{"compound": "calcium bismuth oxide Ca5Bi3O", "space_group": "P63/mcm, #193", "method": "r2SCAN meta-GGA", "calculated E_gap [eV]": 0.00}
{"compound": "gadolinium thallium oxide Gd3TlO", "space_group": "Pm-3m, #221", "method": "r2SCAN meta-GGA", "bulk modulus K [GPa]": 83}
{"compound": "BaPt", "space_group": "P63/mmc", "system": "(11-24) surface", "method": "r2SCAN+rVV10", "γ_surf [J/m^2]": 0.86}
{"compound": "spiroffite (Mn2Te3O8)", "system": "(100) surface", "method": "r2SCAN+U", "γ_surf [J/m^2]": 0.45}
{"compound": "barium ruthenium oxide Ba2Ru7O18", "space_group": "P-1, #2", "method": "HSE06 hybrid DFT", "calculated E_gap [eV]": 1.14}
{"compound": "Cu2GeO3", "space_group": "Cc, #9", "system": "H interstitial", "method": "the study of a defect (r2SCAN, against HSE06's band edges)", "defect formation energy at mid-gap under the most favorable growth conditions [eV]": 1.08}
{"compound": "Mo7Ca8Ba8SeF56(001)", "space_group": "P1, #1", "method": "r2SCAN+U", "remark": "may be polar", "γ_surf [J/m^2]": 0.42}
{"compound": "manganese cobalt germanide MnCo3Ge2", "space_group": "P-3m1, #164", "system": "(0001) surface, slab: large", "method": "r2SCAN meta-GGA", "energy of hydrogen adsorption with the regularized-restored SCAN (r²SCAN) functional [eV]": 0.19, "energy of nitrogen adsorption with the regularized-restored SCAN (r²SCAN) functional [eV]": 0.45, "difference in adsorption energies (H minus N) at the r²SCAN level [eV]": -0.26}
{"compound": "barium zinc tin oxide Ba7ZnSn12O32", "space_group": "Cm, #8", "method": "r2SCANh", "calculated E_gap [eV]": 3.33}
{"compound": "Zn26GeS27", "space_group": "F-43m", "method": "r2SCANh", "volume per atom [Å³ per atom]": 19.9}
{"compound": "zirconium sulfide ZrS3", "space_group": "P21/m, #11", "system": "neutral S vacancy, S-rich regime", "method": "HSE06+D3", "energy of formation [eV]": 0.92}
{"compound": "LaAgI4O12", "space_group": "Cc, #9", "method": "r2SCAN+rVV10", "E_form [eV per atom]": -0.91}